Relaxed structures from a DFT study of interstitial O near the interface of SiO2 on the polar faces of GaN

They can include metastable forms and reference structures, such as a clean host or a free molecule. Learned potentials proposed many of the starting structures, and made any amorphous part.

A periodic cell (Ga158H12N150O147Si66, charge +1, net moment 1 μB), relaxed in HSE06:
533
Lattice="11.0371 11.4701 0 -11.9201 11.4701 0 0.483 -0.349 25.1699" pbc="T T T"
N 2.307 8.859 0.442
N -3.019 7.218 0.515
N -9.177 8.861 0.454
N -3.461 18.685 0.518
N -6.888 11.122 0.614
N 4.592 11.123 0.612
N -2.098 4.198 0.704
N 3.225 5.743 0.723
N 0.12 6.493 0.719
N -6.067 8.023 0.694
N 5.412 8.02 0.697
N -2.541 15.664 0.706
N 5.804 16.364 0.747
N 2.781 17.215 0.718
N -0.324 17.961 0.725
N -0.769 9.575 0.825
N 1.447 11.939 0.846
N -5.673 16.36 0.755
N -1.213 21.045 0.84
N -1.168 1.201 0.917
N 1.01 3.481 0.855
N -3.761 10.361 0.852
N 7.718 10.361 0.858
N -10.032 11.941 0.863
N -1.61 12.67 0.909
N -4.728 13.405 0.909
N 6.751 13.408 0.902
N 0.566 14.949 0.851
N -7.812 14.202 0.978
N 3.664 14.203 0.966
Ga -7.406 9.358 1.224
Ga 4.073 9.357 1.22
Ga -3.468 5.446 1.26
Ga 1.882 7.073 1.262
Ga -1.224 7.747 1.251
Ga -4.282 8.557 1.327
Ga 7.196 8.555 1.326
Ga -10.453 10.101 1.327
Ga 1.028 10.098 1.31
Ga 3.274 12.364 1.347
Ga -3.908 16.912 1.266
Ga 1.438 18.542 1.266
Ga -1.667 19.216 1.257
Ga -2.507 2.447 1.432
Ga 2.762 4.006 1.44
Ga -0.356 4.753 1.36
Ga 4.997 6.212 1.376
Ga -5.165 11.592 1.389
Ga 6.313 11.596 1.384
Ga -8.202 12.363 1.358
Ga -2.947 13.912 1.437
Ga 2.318 15.478 1.433
Ga -0.8 16.218 1.361
Ga 4.553 17.685 1.37
Ga 0.562 1.718 1.499
Ga -2.026 10.899 1.489
Ga 9.452 10.902 1.497
Ga 0.12 13.182 1.492
Ga -6.044 14.666 1.532
Ga 5.432 14.669 1.52
N 1.895 7.055 3.248
N -1.233 7.785 3.241
N -7.395 9.328 3.225
N 4.088 9.326 3.223
N 1.451 18.527 3.248
N -1.676 19.254 3.249
N -0.336 4.736 3.318
N -3.428 5.511 3.251
N 4.983 6.265 3.319
N -4.298 8.546 3.28
N 7.182 8.544 3.28
N 1.017 10.077 3.275
N -5.177 11.599 3.349
N 6.3 11.603 3.345
N -8.247 12.37 3.339
N 3.229 12.371 3.329
N -0.782 16.201 3.319
N -3.869 16.973 3.257
N 4.535 17.739 3.312
N 0.573 21.55 3.29
N 0.579 1.692 3.42
N -2.537 2.456 3.385
N 2.762 3.988 3.374
N -2.068 10.853 3.413
N 9.408 10.859 3.425
N 0.135 13.156 3.414
N -2.977 13.917 3.39
N -6.059 14.671 3.446
N 5.416 14.676 3.434
N 2.317 15.46 3.367
Ga -2.111 4.26 3.949
Ga 3.211 5.78 3.945
Ga 0.116 6.535 3.895
Ga -2.978 7.274 3.928
Ga -6.073 8.06 3.92
Ga 5.408 8.058 3.92
Ga -9.136 8.822 3.928
Ga 2.343 8.824 3.922
Ga -0.742 9.55 3.936
Ga 4.533 11.089 3.949
Ga 2.766 17.252 3.944
Ga -0.325 17.997 3.893
Ga -3.423 18.736 3.927
Ga -1.187 21.019 3.941
Ga -1.196 1.192 4.006
Ga 0.995 3.488 3.994
Ga -5.171 5.012 3.97
Ga -3.85 10.325 3.965
Ga 7.621 10.324 3.956
Ga -6.943 11.087 3.962
Ga -10.014 11.859 3.96
Ga 1.462 11.854 3.952
Ga -1.64 12.647 4.013
Ga -4.738 13.377 4.007
Ga 6.739 13.386 3.994
Ga -7.843 14.157 4.004
Ga 3.632 14.162 3.991
Ga 0.551 14.952 3.987
Ga -2.553 15.718 3.959
Ga -5.61 16.475 3.982
N 0.992 3.473 5.928
N -2.116 4.267 5.9
N -5.185 5.016 5.919
N 3.226 5.768 5.894
N 0.123 6.532 5.87
N -2.981 7.29 5.892
N -6.066 8.059 5.896
N 5.423 8.054 5.902
N -9.139 8.829 5.893
N 2.347 8.831 5.887
N -0.737 9.561 5.89
N -3.854 10.33 5.921
N 7.609 10.328 5.919
N -6.946 11.093 5.93
N 4.531 11.096 5.919
N -10.035 11.859 5.917
N 1.445 11.852 5.906
N -4.758 13.388 5.945
N 6.719 13.399 5.934
N 3.625 14.172 5.943
N 0.548 14.933 5.92
N -2.56 15.719 5.912
N -5.622 16.475 5.933
N 2.774 17.243 5.894
N -0.318 17.989 5.865
N -3.429 18.747 5.892
N -1.193 21.035 5.902
N -1.201 1.192 5.954
N -1.645 12.635 5.96
N -7.851 14.165 5.958
Ga -0.338 4.745 6.516
Ga 1.902 7.042 6.493
Ga -1.215 7.797 6.523
Ga -2.073 10.82 6.53
Ga 9.389 10.853 6.485
Ga 6.292 11.617 6.538
Ga 3.194 12.373 6.536
Ga 0.142 13.141 6.544
Ga -2.991 13.922 6.524
Ga 8.482 13.95 6.506
Ga 5.401 14.703 6.536
Ga 2.298 15.473 6.542
Ga -0.781 16.2 6.519
Ga 1.451 18.512 6.508
Ga -1.658 19.245 6.503
Ga 0.591 1.683 6.553
Ga 2.748 4 6.551
Ga -3.437 5.526 6.575
Ga 4.979 6.273 6.566
Ga 7.187 8.544 6.558
Ga -4.301 8.555 6.558
Ga -7.38 9.315 6.574
Ga 4.105 9.315 6.56
Ga 1.008 10.082 6.556
Ga -5.176 11.602 6.563
Ga -8.28 12.366 6.558
Ga -6.07 14.687 6.554
Ga -3.874 16.981 6.592
Ga 4.529 17.751 6.563
Ga 0.568 21.556 6.551
N 1.929 7.044 8.423
N 9.37 10.878 8.438
N 8.453 13.965 8.433
N 1.465 18.519 8.444
N 0.598 1.674 8.521
N 2.719 4.013 8.496
N -0.345 4.725 8.463
N -3.463 5.529 8.54
N 4.991 6.276 8.536
N -1.222 7.799 8.479
N -4.296 8.562 8.524
N 4.13 9.316 8.544
N 1.014 10.084 8.535
N -2.054 10.802 8.481
N -5.172 11.607 8.523
N 6.295 11.633 8.515
N -8.301 12.365 8.518
N 3.187 12.379 8.492
N 0.154 13.125 8.499
N -3.012 13.914 8.453
N -6.086 14.695 8.506
N 5.385 14.716 8.487
N 2.266 15.486 8.486
N -0.789 16.17 8.462
N 4.528 17.748 8.53
N -1.664 19.243 8.45
N 0.542 21.559 8.531
N 7.214 8.558 8.556
N -7.376 9.317 8.556
N -3.891 16.985 8.563
Ga -1.234 1.23 8.963
Ga 0.156 6.529 8.986
Ga -1.662 12.634 8.992
Ga 3.596 14.207 9.042
Ga -0.3 17.974 9.008
Ga -1.257 21.037 9.027
Ga -2.119 4.254 9.107
Ga 2.33 8.791 9.126
Ga 7.635 10.364 9.053
Ga -6.946 11.132 9.125
Ga 4.519 11.139 9.096
Ga -4.764 13.412 9.126
Ga 6.709 13.452 9.098
Ga -7.88 14.192 9.065
Ga -2.558 15.677 9.107
Ga 1.86 20.274 9.148
Ga 0.973 3.476 9.166
Ga 3.214 5.775 9.169
Ga -2.977 7.298 9.183
Ga -6.03 8.029 9.193
Ga 5.463 8.026 9.19
Ga -0.735 9.542 9.187
Ga -3.816 10.342 9.153
Ga -10.04 11.846 9.226
Ga 1.452 11.858 9.2
Ga 0.53 14.91 9.154
Ga -5.659 16.449 9.233
Ga 5.812 16.472 9.224
Ga 2.757 17.247 9.175
Ga -3.375 18.747 9.224
N -1.296 1.357 10.844
N 0.23 6.538 10.851
N -1.691 12.633 10.867
N 3.539 14.235 10.93
N -0.222 17.881 10.87
N -1.589 21.164 10.911
N -2.136 4.277 11.047
N -7.941 14.221 10.954
N -2.573 15.639 11.046
N 3.239 5.771 11.096
N 2.386 8.794 11.074
N -3.745 10.37 11.102
O 7.642 10.462 11.052
N -6.953 11.148 11.118
N 4.508 11.159 11.087
N -4.8 13.417 11.078
N 6.668 13.469 11.052
N 2.776 17.235 11.106
N 1.928 20.279 11.104
N 0.899 3.458 11.192
N -2.97 7.297 11.16
N -5.992 8.049 11.215
N 5.514 8.074 11.221
N -0.682 9.486 11.235
N 0.477 14.828 11.174
N 5.771 16.445 11.241
N -3.379 18.699 11.215
N -10.02 11.861 11.308
N 1.488 11.851 11.251
N -5.711 16.413 11.251
Ga -7.342 9.331 11.456
Ga 4.129 9.342 11.456
Ga 0.434 1.616 11.648
Ga -0.377 4.872 11.587
Ga -1.941 10.896 11.647
Ga 9.443 11.155 11.602
Ga -2.998 13.851 11.648
Ga -0.801 16.184 11.564
Ga -1.13 7.606 11.655
Ga -5.127 11.624 11.702
Ga 6.242 11.737 11.691
Ga -8.181 12.515 11.737
Ga 3.265 12.528 11.695
Ga -0.009 12.999 11.691
Ga 8.436 14.002 11.663
Ga -6.205 14.574 11.729
Ga 5.252 14.628 11.712
Ga 2.719 4.006 11.786
Ga -3.472 5.5 11.765
Ga 1.898 7.002 11.773
Ga 2.262 15.462 11.776
Ga -3.909 16.86 11.768
Ga 1.431 18.46 11.771
Ga 7.291 8.54 11.894
Ga -4.21 8.63 11.874
Ga 1.102 10.023 11.909
Ga -1.548 18.788 11.893
N -0.881 20.579 11.907
Ga 4.919 6.261 11.955
Ga 4.465 17.746 11.954
Ga -10.237 10.054 12.113
O -0.852 6.079 13.039
O -0.871 11.828 13.14
O 10.447 11.812 13.116
O -1.231 17.296 13.107
O -7.009 13.524 13.221
O 4.464 13.535 13.189
H 2.726 3.93 13.315
H 1.691 6.929 13.288
H 2.26 15.374 13.305
H 1.186 18.5 13.287
O 6.259 11.305 13.39
O -2.88 13.481 13.419
O 8.466 13.481 13.402
O -3.276 5.309 13.549
O -5.215 11.335 13.451
O 7.543 9.029 13.605
O 1.513 9.746 13.645
O -3.716 16.73 13.556
O -4.065 8.948 13.664
O 4.843 6.426 13.774
O -9.782 9.934 13.814
O 4.378 17.836 13.778
Si -1.862 5.603 14.236
Si -2.004 12.401 14.224
Si 9.372 12.446 14.232
Si -2.313 16.936 14.287
Si -4.327 10.378 14.383
Si 7.122 10.395 14.383
O -2.87 11.099 14.656
O 8.501 11.19 14.776
Si -6.908 13.888 14.83
Si 4.535 13.889 14.804
O -1.291 4.279 14.94
O 3.176 8.058 14.939
Si 2.394 9.471 14.949
O -5.808 15.098 14.902
O 5.637 15.093 14.896
O -8.263 8.047 14.96
O 3.558 10.613 14.972
Si 3.98 6.67 15.122
Si -8.933 9.505 15.085
O -7.743 10.594 15.108
O -1.828 15.638 15.068
Si 3.536 18.106 15.13
O 2.891 5.464 15.298
O -1.851 6.841 15.275
O -8.364 14.365 15.342
O 3.084 14.366 15.332
O 2.409 16.93 15.297
O -2.256 18.238 15.252
O -0.839 1.719 15.391
O -1.262 13.102 15.473
O 1.029 3.52 15.666
O 6.123 10.221 15.652
O 5.008 12.641 15.701
O 0.555 14.974 15.701
O -5.198 10.306 15.753
O -6.405 12.694 15.781
Si -0.537 3.232 15.907
Si 2.546 4.016 15.926
Si 2.073 15.484 15.932
O -4.065 5.807 16.049
Si 4.76 11.057 15.966
Si -0.992 14.617 15.989
Si -6.567 11.106 16.074
O -4.471 17.256 16.054
Si -5.09 15.741 16.209
Si 6.374 15.754 16.184
O 1.512 9.546 16.285
O -9.822 9.555 16.414
Si -3.328 18.371 16.449
O -6.638 6.719 16.537
O 4.851 6.767 16.525
Si -2.932 6.925 16.463
O -3.274 8.494 16.715
O 8.274 8.483 16.654
O 7.509 14.733 16.696
O -3.989 14.71 16.774
O -0.982 9.859 16.9
O -1.344 21.305 16.858
O -6.254 15.898 17.324
O 5.239 15.869 17.336
O -1.082 3.336 17.442
O 2.666 4.122 17.507
Si 0.502 9.573 17.518
Si 9.096 9.618 17.494
O 4.296 10.784 17.484
O -1.524 14.738 17.526
O 2.215 15.603 17.51
Si -2.45 9.625 17.551
O -7.041 10.82 17.585
Si 0.11 21.046 17.561
O 8.162 10.926 17.672
O -3.358 10.948 17.776
Si 5.323 5.927 17.855
O -2.312 6.432 17.871
Si 4.884 17.366 17.871
O -2.736 17.906 17.876
Si -2.605 3.174 18.034
Si -3.055 14.631 18.106
O 0.549 8.153 18.317
O 0.128 19.624 18.351
O 0.948 10.778 18.52
O -10.557 10.796 18.572
O -4.82 6.392 18.697
O 6.662 6.417 18.677
O 8.199 13.251 18.796
Si 2.798 4.864 18.916
O 4.11 5.823 18.909
O -3.286 13.267 18.915
Si 2.353 16.329 18.927
O 3.672 17.275 18.926
O 9.456 9.192 19.019
Si 4.494 11.264 19.021
Si 7.624 11.755 18.975
O -3.064 4.324 19.087
Si -3.286 5.932 19.069
O -2.076 9.162 19.06
Si -6.955 11.293 19.126
O 6.036 11.721 19.13
Si -3.853 11.771 19.102
O -3.509 15.818 19.121
Si -3.731 17.423 19.069
O 1.508 5.793 19.202
O 1.071 17.262 19.241
O -5.432 11.77 19.328
O -7.885 12.606 19.333
O 3.604 12.595 19.283
Si 1.03 7.284 19.602
Si 0.594 18.755 19.638
O 2.959 3.649 19.945
O 2.52 15.101 19.937
O 4.091 10.015 19.999
Si 0.808 11.318 20.047
O -7.401 10.028 20.06
Si -10.692 11.337 20.097
O 2.303 8.041 20.24
O 1.678 1.407 20.301
O 8.196 11.061 20.327
O 1.246 12.861 20.252
Si 2.73 13.546 20.273
Si -8.76 13.568 20.309
O 1.862 19.51 20.289
Si -1.979 10.071 20.404
Si 9.483 10.095 20.372
O -3.25 11.055 20.427
O -2.821 6.585 20.461
O -0.714 11.064 20.494
O 10.735 11.099 20.533
O -3.278 18.09 20.456
O -0.197 7.095 20.665
O -0.649 18.583 20.685
Si 2.923 9.363 20.935
Si -8.573 9.373 20.98
O 1.757 10.474 21.035
O -9.751 10.473 21.076
Si -1.659 7.328 21.311
Si -2.117 18.825 21.311
O -1.919 8.913 21.51
O -2.405 20.41 21.483
O 3.54 13.649 21.661
O -7.952 13.68 21.698
O 4.924 11.51 22.348
O -6.563 11.525 22.356
O -8.217 8.941 22.51
O 3.27 8.922 22.466
O -1.803 6.736 22.838
Si 4.401 12.945 22.81
Si -7.085 12.956 22.83
O -2.254 18.224 22.834
O -5.729 8.961 23.417
O 5.742 8.959 23.423
O 4.941 4.499 23.503
O 1.151 7.641 23.514
O 4.492 15.959 23.502
O 0.695 19.119 23.53
O -1.691 2.234 23.628
O -3.107 4.415 23.642
O -0.404 4.588 23.553
O 2.343 5.039 23.57
O -5.881 13.721 23.605
O -2.131 13.71 23.622
O 5.602 13.717 23.581
O -3.549 15.894 23.647
O -0.852 16.068 23.555
O 1.899 16.52 23.564
O -4.493 6.569 23.663
O 6.981 6.568 23.665
O 0.682 12.648 23.739
O 1.124 1.187 23.754
O 4.279 6.921 23.818
O -3.145 8.638 23.831
O 8.326 8.638 23.84
Si 2.315 8.696 23.777
Ga -5.873 10.698 23.788
O -1.57 10.658 23.841
Ga 5.61 10.697 23.788
O -4.131 11.225 23.828
O 7.353 11.224 23.828
O 3.845 18.389 23.815
Si 1.854 20.175 23.806
Ga 0.779 5.895 23.927
Si -2.94 7.054 23.944
O -9.837 10.2 23.897
O 1.671 10.196 23.87
O 9.914 10.653 23.852
O 3.261 12.507 23.948
Ga 0.334 17.369 23.932
Si -3.387 18.523 23.947
Si -1.68 3.773 24.05
O -8.219 12.502 23.967
Ga -5.308 15.484 23.973
Ga 6.168 15.481 23.962
Ga -0.621 0.895 24.108
Si 3.789 5.389 24.095
Si -5.731 7.562 24.094
Si 5.743 7.56 24.098
Ga -1.064 12.368 24.102
Si -2.122 15.246 24.052
Si 3.346 16.861 24.091
Si -3.033 10.169 24.254
Si 8.449 10.168 24.26
Si -9.605 11.748 24.274
Si 1.879 11.745 24.256
H 1.505 3.077 25.003
H -0.343 9.348 24.98
H 7.204 13.024 25.048
H 1.059 14.546 24.999
H -0.784 20.82 24.995
H -4.278 13.023 25.055
H -7.243 13.872 25.135
H 4.226 13.872 25.122
